First-principles data

Q: What does HSE06-D3(BJ)//r2SCAN+rVV10 give for the reaction Si3H8(g) → Si2H5* + SiH3* (dissociative adsorption) at two neighbouring rebonded atoms at a step's foot (bare Si and bare Si) on otherwise H-covered Si(001)-2×1 with rebonded SB steps (4.73 nm² cell) (remark: not checked against measurements)?
A: The adsorption energy prior to reaction, negative for binding is -0.81 eV and the energy of reaction, from isolated reactants to product is -3.10 eV.

Q: What does rev-vdW-DF2//r2SCAN+rVV10 give for the ligand transfer F* + SiHCl(CH3)2 → Cl* + SiHF(CH3)2, which hands Cl to a top Mg atom (originally bonded to 5 F) on MgF₂ (110) (cell area 1.58 nm²) (remark: not checked against measurements)?
A: The pre-reaction adsorption energy, negative for a bound state is -0.87 eV and the energy change from the separated reactants to the products as adsorbed, desorption not included is -0.40 eV.

Task: estimate the r2SCAN+rVV10 result for the reaction O-SiMe3* + SiH2(NEt2)2 → O-SiH2(NEt2)* + SiMe3(NEt2) (inhibitor's displacement; following O-H* + SiMe3(NMe2) → O-SiMe3* + HNMe2; the grafted Si is bonded to one O of the surface) on low-cristobalite SiO₂(101) with 4.9 single silanol groups per square nanometre (surface supercell of 1.63 nm²) (remark: not checked against measurements).
Answer: adsorption energy prior to reaction, negative for binding -1.02 eV, reaction energy from separated reactants to separated products -0.06 eV, E_rxn with the gaseous product still adsorbed, relative to the separated reactants -0.61 eV and energy of desorption of the gaseous product 0.55 eV

Task: estimate the r2SCAN+rVV10 result for the reaction PH3(g) → PH2* + H* (dissociative adsorption) at two neighbouring atoms of a step's edge (bare Si and bare Si) on 4H-polytype SiC, (000-1) surface with bilayer steps, remaining dangling bonds terminated by H (surface supercell of 2.62 nm²) (remark: not checked against measurements; a structure isn't fully relaxed; its electronic state is in doubt).
Answer: adsorption energy prior to reaction, negative for binding -0.60 eV and energy of reaction, from isolated reactants to product -3.09 eV

Q: What does rev-vdW-DF2//r2SCAN+rVV10 give for the reaction NH3(g) → NH2* + H* (dissociative adsorption; NH2 goes to the Si atom and H to the Ge atom) at the two atoms of one dimer (bare Si and bare Ge) on otherwise H-covered Si(001)-2×1 (2.36 nm² cell) (remark: not checked against measurements)?
A: The adsorption energy prior to reaction, negative for binding is -1.32 eV and the energy of reaction, from isolated reactants to product is -1.78 eV.

Q: What does r2SCAN+rVV10 give for the etch step CHF3(g) → CHF2 (on 1 Ge) + F (on 1 Ge) (CHF3 breaking its C-F bond) on bare Ge(100), with buckled dimers (p(2×2)) (1.28 nm² cell) (remark: not checked against measurements)?
A: The pre-reaction adsorption energy, negative for a bound state is -0.26 eV and the reaction energy referenced to the separated reactants is -1.32 eV.

Q: What does r2SCAN+rVV10 give for the etch step *GaF + HF(g) → *GaF-F + H (on 1 N) (HF splitting its H-F bond) on GaN(0001), with three F for every four top Ga atoms (N site with initial N–Ga bond lengths of 1.95, 1.95, 1.95 and 1.97 Å, cell area 1.05 nm²) (remark: not checked against measurements; the polar slab has an unscreened field)?
A: The pre-reaction adsorption energy, negative for a bound state is -1.31 eV and the reaction energy referenced to the separated reactants is -0.69 eV.

Task: estimate the rev-vdW-DF2//r2SCAN+rVV10 result for the ligand transfer F* + TiCl4 → Cl* + TiFCl3, which hands Cl to a top Zr atom (originally bonded to 6 F) on β-phase ZrF₄(100) (cell area 1.54 nm²) (remark: not checked against measurements).
Answer: pre-reaction adsorption energy, negative for a bound state -0.54 eV, reaction energy from the separated reactants to the separated products 0.07 eV, energy change from the separated reactants to the products as adsorbed, desorption not included -0.22 eV and ΔE_des of the gaseous product 0.29 eV

Task: estimate the RPBE//r2SCAN+rVV10 result for the ligand transfer F* + BBr3 → Br* + BFBr2, which hands Br to a top Al atom (originally bonded to 3 O and 3 F) on fluorinated α-Al₂O₃ (0001) surface with an F coverage of 15.3 nm⁻² (cell area 1.37 nm²) (remark: not checked against measurements).
Answer: pre-reaction adsorption energy, negative for a bound state 0.19 eV and ΔEr between separated reactants and separated products, surface in its lowest-lying structure found 1.00 eV

Q: What does rev-vdW-DF2//r2SCAN+rVV10 give for the etch step (*N)2(*NH)Si(NH2) + HF(g) → (*N)(*NH)SiF(NH2) + *NH (HF breaking the Si-N back bond (to *N), with a neighbouring group of the surface as the proton's relay) on β-Si₃N₄(0001) with a NH₂ coverage of 6.0 nm⁻² and a NH coverage of 6.0 nm⁻² (cell area 1.50 nm²) (remark: not checked against measurements)?
A: The pre-reaction adsorption energy, negative for a bound state is -0.71 eV.

Task: estimate the r2SCAN+rVV10 result for the reaction O-H* + SiMe3(NEt2) → O-SiMe3* + HNEt2 (first ligand exchange) on hydroxylated monoclinic HfO2(-111), with 2.3 terminal OH and 2.3 bridging OH per nm² (1.31 nm² cell) (remark: not checked against measurements).
Answer: adsorption energy prior to reaction, negative for binding -1.06 eV, reaction energy from separated reactants to separated products -0.92 eV, ΔE_rxn from the separated reactants to the separated products, at the most favourable site found -1.16 eV, E_rxn with the gaseous product still adsorbed, relative to the separated reactants -1.38 eV and energy of desorption of the gaseous product 0.46 eV

Q: What does rev-vdW-DF2//r2SCAN+rVV10 give for the reaction SiH4 → SiH3* + H* (dissociative adsorption) on Cu(111) clean surface (surface supercell of 0.88 nm²) (remark: not checked against measurements)?
A: The adsorption energy prior to reaction, negative for binding is -0.21 eV and the energy of reaction, from isolated reactants to product is -0.68 eV.